First-principles data

cubic WV (space group Pm3̄m); r²SCAN; lattice parameter a 3.065 angstrom; density 13.54 g cm⁻³; nearest-neighbor distance averaged over all atoms 2.655 angstrom; average distance from W to its 8 nearest neighbors 2.655 angstrom
trigonal GaSnTlF₆ (space group P3); rVV10; density 5.735 g cm⁻³; nearest-neighbor distance averaged over all atoms 2.065 angstrom; lattice parameter a 5.785 angstrom; Tl-site bond length averaged over the 6 nearest neighbours 2.788 angstrom